## pristine W(110), tris(dimethylamino)silane adsorbed, 1.13 nm² periodic slab model
rev-vdW-DF2//r2SCAN+rVV10 results
remark: this method missed its lab check on desorption
molecular adsorption energy (negative if bound): -1.90 eV

## hydroxylated α-cristobalite SiO<sub>2</sub>(101) (4.9 single silanols/nm²), MoO2Cl2 adsorbed on a full inhibitor layer of (dimethylamino)trimethylsilane (bound by SiMe3(NMe2) + H* → SiC3H9* + C2H7N; 2.5 per nm²), less one molecule per cell,, 1.63 nm² periodic slab model
optB88-vdW//r2SCAN+rVV10 results
remark: not checked against measurements
molecular adsorption energy (negative if bound): -0.81 eV

## pristine Ru(0001), tricarbonyl(trimethylenemethane)ruthenium adsorbed on a full inhibitor layer of methanesulfonic acid (bound by MeSO3H → CH3SO3* + ½ H2; 5.7 per nm²), less one molecule per cell,, 1.57 nm² periodic slab model
rev-vdW-DF2//r2SCAN+rVV10 results
remark: not checked against measurements
molecular adsorption energy (negative if bound): -0.55 eV

## β-Si<sub>3</sub>N<sub>4</sub>(0001) surface terminated with 6.0 OH nm⁻² and 6.0 NH nm⁻², (cyclopentadienyl)trimethoxohafnium adsorbed, 1.50 nm² periodic slab model
ωB97M-V//r2SCAN+rVV10 results
remark: not checked against measurements; the slab has a lower form
molecular adsorption energy (negative if bound): -1.29 eV